{"compound": "YHfNO2", "space_group": "I212121", "method": "HSE06", "computed band gap [eV]": 3.65}
{"compound": "CHI3", "space_group": "P63", "system": "at 3 GPa", "method": "rVV10", "computed band gap [eV]": 1.43}